Calculations on ZrO$_{2}$ in the polar orthorhombic Pca2_1 structure with Ge replacing 6.25% of the cations, the dopants filling adjacent (001) cation planes of the polar phase in turn (stress-free, Zr30Ge2O64 cell, uniform polarization reversal with oxygen crossing the cation planes, through Pbcm) with HSE06 on r²SCAN+rVV10 geometries yield a theoretical band gap (at the transition state) of 4.95 eV.
With r2SCAN, we obtain for an O atom (bonded to 1 Ga and 2 Zn; 2.39 Å from the defect) at interstitial H (charge +1; as a hydroxyl; nearest metals In at 2.6 Å, Zn at 2.7 Å, Zn at 2.7 Å, Zn at 2.7 Å and Ga at 3.3 Å) in amorphous InGaZnO4 of low density (5.24 g/cm³) (remark: not checked against measurements; a learned potential made the glass; without the cell's charged background, about 0.2 eV higher per unit of positive charge; with the core hole its sign may differ) an initial-state O 1s binding-energy shift (relative to its element's mean in the defect-free film) of 0.40 eV and an initial-state O 1s binding-energy shift (relative to the same atom without the defect) of 0.35 eV.
With ωB97X-D3(BJ), we obtain for the transition state of the gas-phase reaction Hf(CH3)2Cp2 + SiH3OH → Hf(OSiH3)(CH3)2Cp + CpH (singlet path; second reactant: a molecular model of a lone silanol, in its smallest model; surface modeled: silica) a H-C distance (forming bond) of 1.38 Å and a H-C Mayer bond order (forming bond) of 0.50.
With LDA on r²SCAN+rVV10 geometries, we obtain for a Pca2_1 ZrO$_{2}$ (111) slab in vacuum (5 cation layers) (polar axis c, with 1 × (Cl⁻ added on the positive face and H⁺ added on the negative face) per 46 Å² cell) (remark: not checked against measurements; sensitive to the arrangement of H) a vacuum level at the polarization's positive face minus that at its negative face of 1.20 eV.
Calculations on a free-standing 0.8 nm diameter [0001] nanowire of elemental ruthenium (P6$_{3}$/mmc) (16 atoms per repeat) with r2SCAN (remark: not checked against measurements; magnetic here, unlike the bulk, perhaps spuriously) yield an excess energy over the bulk crystal (0 K) of 1.461 eV/atom and an excess energy per nominal surface area (0 K) of 3.47 J/m².
Calculations on the reaction Al(HCOO)3* + 3 H* (on O) → Al vacancy holding 3 H + Al(HCOO)3(g) at a top Al atom (originally bonded to 3 O) on α-Al$_{2}$O$_{3}$ (0001), clean surface (1.37 nm² cell) with RPBE//r²SCAN+rVV10 (remark: not checked against measurements) yield a desorption energy of the etch product of 4.10 eV.
With one-shot HSE06 on r²SCAN+rVV10 orbitals and geometries, we obtain for a Pca2_1 HfO$_{2}$ (100) slab in vacuum (6 cation layers) (polar axis c, with 2 × (O replaced by NH) on each face per 25 Å² cell) (remark: not checked against measurements; sensitive to the arrangement of H) a change in ionisation energy from the bare film (from the bulk band edge, mean of both faces) of -2.14 eV.
Calculations on nitrogen incorporated in place of oxygen in an amorphous Ga-Zn-O network (Ga-to-Zn ratio of 1 to 5) (at an O site originally bonded to Ga at 1.80 Å, Ga at 1.82 Å, Zn at 1.96 Å, Fermi level at the conduction band minimum, against ½N2 and ½O2) with HISS (remark: a learned potential made the glass; not checked against measurements, and a related check on crystals missed; a single hole may be bound too weakly; one site in one model) yield a formation energy (charge 0) of 4.70 eV.
With PBE0-D3(BJ) on r²SCAN+rVV10 geometries, we obtain for the reaction Si-OH + NH3 → Si-NH2 + H2O of one molecule with one Si-OH bond in SiO$_{2}$ (amorphous, Si:OH = 6:1, model formula Si$_{36}$O$_{75}$H$_{6}$) (at one 1.61 Å bond picked for a low transition state, with the attacked Si bonded to 4 O, and the leaving O to 1 H and 1 Si at an angle of 131° to the bond) (remark: the glass is a bond-switching model) a theoretical gap of the cell at Γ (before the molecule comes) of 8.26 eV, a theoretical gap of the cell at Γ (with the molecule beside it, before it reacts) of 6.46 eV and a theoretical gap of the cell at Γ (in the product) of 6.85 eV.
With PBEsol ΔSCF on r²SCAN+rVV10 geometries, we obtain for a surface Y atom (bonded to 6 O; 1.0 Å below the surface's top heavy atom; one of 4 alike) of bare bixbyite Y2O3(111) (remark: its lab check passed, but had no case like this; its calibration, in a metal, may not carry over; less sure for a transition metal in a compound) a core-level Y 3d5/2 binding energy (from the vacuum level, calibrated to one measured line) of 160.34 eV.
With transition-state theory on r²SCAN+rVV10, we obtain for the reaction Ru(dmbd)(CO)3 → Ru(dmbd)(CO)2* + CO* (Ru(dmbd)(CO)3 = tricarbonyl(2,3-dimethylbutadiene)ruthenium) at a full inhibitor layer of acetylacetone (enol) (bound by Hacac → C5H7O2* + ½ H2; 2.7 per nm²) on bare (111) face of copper (1.48 nm² cell, gas at 10 Pa) (remark: not checked against measurements; the inhibitors move aside, over an unknown barrier; with estimated vibrations) a Arrhenius activation energy of the reaction from the adsorbed state (250 °C) of 0.86 eV, a log10 of the prefactor of the reaction from the adsorbed state in s⁻¹ (250 °C) of 11.1, a log10 of the rate constant of the reaction from the adsorbed state in s⁻¹ (250 °C) of 2.8, a log10 of the reverse rate constant in s⁻¹ (250 °C) of 11.7 and a log10 of the forward rate per site in s⁻¹, ignoring the reverse reaction (250 °C) of -6.8.
With r2SCAN, we obtain for a Ga atom (bonded to 4 O; 2.41 Å from the defect) at interstitial H (charge -1; as H on metal; nearest metals Ga at 1.6 Å, Ga at 2.4 Å, Zn at 2.4 Å, Zn at 2.9 Å and In at 3.2 Å) in amorphous In-Ga-Zn oxide (In:Ga:Zn = 5:1:6) (remark: not checked against measurements; a learned potential made the glass; usually not the lowest form at this charge; without the cell's charged background, about 0.2 eV higher per unit of positive charge; with the core hole its sign may differ) an initial-state Ga 1s binding-energy shift (relative to its element's mean in the defect-free film) of 0.03 eV and an initial-state Ga 1s binding-energy shift (relative to the same atom without the defect) of 0.20 eV.
Calculations on iron on the aluminum site in B3 aluminium arsenide with r²SCAN with HSE06 band edges (remark: such peaks were too low in GaN; this method missed its lab check on levels) yield an emission peak if radiative (hole capture at charge -1) of 1.15 eV.
Calculations on an intermediate of the gas-phase ligand exchange Ir(C2H4)2Cp + AlH3 → IrH(C2H4)2 + AlH2Cp (singlet, with both the old and the new bonds) with ωB97M-V//ωB97X-D3(BJ) (remark: not checked against measurements) yield an enthalpy at 298 K relative to the separated reactants of -68.1 kJ/mol.
With r2SCAN, we obtain for the Ir/TiN/Ir sandwich with fcc (111) metal and a 3-plane, N-terminated B1 TiN(111) interlayer (listed from the bottom up, matched at 16:13:16 surface cells, strained by up to 0.5%, each crystal's close-packed rows turned from the last one's by 14° then 14°, the two leads aligned) (remark: an idealized interface) an interlayer spacing (between the TiN and the upper Ir) of 1.75 Å, a shortest N-Ir distance (between the TiN and the upper Ir) of 1.97 Å and a shortest Ti-Ir distance (between the TiN and the upper Ir) of 2.79 Å.
Calculations on an H atom (neighbours In at 1.87 Å (which has 4 O), In at 1.95 Å (4 O); nearest O at 2.76 and 2.82 Å) at an O vacancy holding one H (charge 0; as H on metal; the missing O was bonded to 4 In; nearest metals In at 1.9 Å, In at 2.3 Å, Zn at 2.6 Å, In at 2.8 Å and In at 2.9 Å) in amorphous In-Ga-Zn-O (In:Ga:Zn = 10:1:1) with HSE06 on r²SCAN geometries (remark: a learned potential made the glass; it may ionize in a larger cell; this form is never the stable one in HSE06) yield a net s spin on the atom (in its PAW sphere) of 0.006 electrons.
With PBEsol on HSE06 geometries, we obtain for a defect pair of arsenic on the silicon site and a vacant silicon site in 4H-carborundum (4H polytype, charge -2, spin 1/2, on the quasi-cubic site of Si and the quasi-cubic site of Si, about C1 symmetry, nucleus: C with 3 Si at 1.78 Å, 3.38 Å from the atom with the most spin) an isotropic ¹³C hyperfine coupling a of 28.5 MHz, an axial ¹³C hyperfine coupling b (A∥ = a + 2b) of 16.7 MHz and a net spin on the atom (in its Voronoi cell) of 0.188 electrons.
Calculations on a Ga atom (with a share of the trapped electrons; neighbours O at 1.81, 1.84, 1.85 and 1.85 Å; nearest metal Ga at 2.80 Å; 2.34 Å from the defect) at an O vacancy (charge 0; the missing O was bonded to 2 Ga and 2 Zn; nearest metals Zn at 1.6 Å, Ga at 1.6 Å, Zn at 2.2 Å, Ga at 2.3 Å and Ga at 3.2 Å) in amorphous gallium zinc oxide with an atomic Ga:Zn ratio of 5:1 with LAK ΔSCF on r²SCAN geometries (remark: not checked against measurements; a learned potential made the glass) yield a core-level Ga 2p binding-energy shift (relative to its element's mean in the defect-free film) of 0.30 eV.
With HSE06 on r²SCAN geometries, we obtain for a Zn atom (neighbours O at 1.96, 1.96, 1.98 and 2.10 Å; H at 1.79 Å; nearest metal Zn at 2.96 Å; 1.79 Å from the defect) at interstitial H (charge 0; as H on metal; nearest metals Zn at 1.8 Å, Ga at 1.9 Å, Ga at 2.8 Å, Ga at 2.8 Å and Zn at 3.1 Å) in amorphous In-Ga-Zn oxide (In:Ga:Zn = 1:3:2) (remark: a learned potential made the glass; the isotropic part lacks core polarization; this form is never the stable one in HSE06) an isotropic ⁶⁷Zn hyperfine coupling of -54.5 MHz, a principal ⁶⁷Zn hyperfine value (smallest in size) of -44.9 MHz, a principal ⁶⁷Zn hyperfine value (middle in size) of -50.9 MHz and a principal ⁶⁷Zn hyperfine value (largest in size) of -67.7 MHz.
Calculations on the ligand redistribution RhF6(g) + AlCl3(g) → RhClF5(g) + AlCl2F(g) with r²SCAN-D4//ωB97X-D3(BJ) (remark: not checked against measurements; a lower saddle may exist) yield a transition-state enthalpy at 298 K (relative to the separated reactants, quartet path, step 1 of 2) of -75.4 kJ/mol.
Calculations on antipolar orthorhombic (Pbca) ZrO2 with Sr on 6.25% of the cation sites and compensating vacancies on 3.12% of the O sites, with the dopants filling adjacent cation planes in turn, normal to the polar phase's b axis (stress-free, Zr30Sr2O62 cell) with r²SCAN+rVV10 yield a mean Bader charge of Sr of 1.60 e, a mean Bader charge of Zr of 2.68 e and a mean Bader charge of O of -1.35 e.
Calculations on a Si atom (bonded to 3 C and Cl) of intact adsorbed SiMe3Cl on clean (100) facet of the cubic polymorph of TaN (distorted structure) (coverage 0.65 per nm²) with PBEsol ΔSCF on r²SCAN+rVV10 geometries (remark: its lab check passed, but had no case like this; the thin slab distorts; the surface is metastable, as it has a lower form; the slab is probably too thin, so it may be 0.4 eV off; at best metastable, as a reacted form is lower; the hole is probably overscreened in this small cell) yield a core-level Si 2p3/2 binding energy (from the Fermi level, calibrated to one measured line) of 102.26 eV.
Calculations on Al(CH$_{3}$)$_{3}$F* dissociation into Al(CH$_{3}$)$_{2}$F* and CH$_{3}$* on Mo(321) with harmonic transition-state theory on RPBE//rev-vdW-DF2 (remark: the barrier may be far too high, as the path may not begin at the reactant's lowest pose; the path may not begin at the reactant's pose) yield a log10 of the backward rate constant in s⁻¹ (300 °C, per site at unit coverages) of 0.6.
Calculations on the reaction Rh(EtCp)(chd)* + O* → Rh(chd)* + cyclo[C(CH2CH3)(O)CHCHCHCH]* on Rh(211) (chd: 1,3-cyclohexadiene) with r²SCAN+rVV10//rev-vdW-DF2 (remark: the same calculation in rev-vdW-DF2 missed its lab check; a much lower path may exist; only an estimate, as no saddle converged; the slab's lower magnetic state isn't used) yield an activation barrier from the separately adsorbed reactants of 2.71 eV.
With r²SCAN+rVV10 with HSE06 band edges, we obtain for cobalt on the indium site in zinc-blende indium monoarsenide (in the growth that favours it most, with chemical potentials relative to the elements of 0 eV for Co and -0.25 eV for In) (remark: not checked against measurements) a formation energy with Fermi level at valence band top (charge 0) of 1.60 eV, a formation energy with Fermi level at valence band top (charge -1) of 1.73 eV, a formation energy with Fermi level at valence band top (charge -2) of 3.03 eV and a formation energy with Fermi level in mid gap of 1.52 eV.
Calculations on the third transition state in the aqueous cleavage of the B-O bond of B(OH)2-OSi(OH)3 (a cluster model of borosilicate glass) by acid hydrolysis with H3O⁺ (1 further explicit water, etchant at 1 mol/L, associative path; at this point: B-O breaks and H transfer) with B3LYP-D4/C-PCM yield a B-O distance (bond to the leaving group) of 1.796 Å and a magnitude of the imaginary frequency of 383 cm-1.
Calculations on interstitial F in amorphous In-Ga oxide (In:Ga = 1:2) (at a site where it rests at charge -1 as a fluoride ion, with F bonded to Ga at 1.95 Å, In at 2.13 Å, Fermi level at the conduction band minimum, against ½F2) with HISS (remark: a learned potential made the glass; not checked against measurements; one site in one model) yield a formation energy (charge -1) of -3.69 eV.
With r2SCAN, we obtain for a free-standing 1.15 nm thick (111) film of elemental tantalum (Im$\bar{3}$m) (12 atomic layers) (remark: magnetic here, unlike the bulk, perhaps spuriously; functionals differ widely on its moments) a largest atomic magnetic moment of 0.57 μB, a lowest atomic magnetic moment (negative if opposed to the largest) of -0.57 μB and a net sum of the atomic magnetic moments (per 12-atom cell) of 0.00 μB.
With r²SCAN+rVV10, we obtain for one In atom on free-standing monolayer 1T-HfSe2 with one Se vacancy in the upper face (where it lands from below) (remark: this method missed its lab check) a height above the sheet's mid-plane of -3.56 Å.
With harmonic transition-state theory on rev-vdW-DF2, we obtain for the reaction TiBr4* + H* → TiBr3* + HBr* on Al-terminated Al3Ti(110) (remark: this method missed its lab check on barriers; the program warned about an electronic state; only an estimate, as no saddle converged) a log10 of the forward rate constant in s⁻¹ (200 °C, per site at unit coverages) of -3.1, a log10 of the forward rate constant in s⁻¹ (300 °C, per site at unit coverages) of -0.1, a log10 of the forward rate constant in s⁻¹ (400 °C, per site at unit coverages) of 2.1 and a log10 of the backward rate constant in s⁻¹ (300 °C, per site at unit coverages) of 11.8.
Calculations on a Si dangling bond (backed by two Ge and one Si) near the interface of HfO2/SiO2 on Si0.75Ge0.25(001) strained to Si (0.6 Å into the Si0.75Ge0.25 from interface 4, the lower (001) face of Si0.75Ge0.25 against SiO2, total charge 0, reaction: Si-F + H2O → Si-OH + HF) with r²SCAN+rVV10 (remark: one path at one site in one model; not checked against measurements) yield a forward barrier of 1.59 eV, a reverse barrier of 1.33 eV and a reaction energy (final less initial state) of 0.26 eV.
Calculations on an O atom (bonded to 2 Ga and 1 Zn; 3.44 Å from the defect) at an O vacancy (charge +2; the missing O was bonded to 1 Ga and 2 Zn; nearest metals Ga at 1.8 Å, Zn at 2.1 Å, Zn at 2.2 Å, Ga at 3.2 Å and Zn at 3.5 Å) in amorphous gallium zinc oxide with an atomic Ga:Zn ratio of 1:1 with HSE06 on r²SCAN geometries (remark: such values missed their lab check; a learned potential made the glass) yield a quadrupole coupling C_Q of ¹⁷O of 5.10 MHz.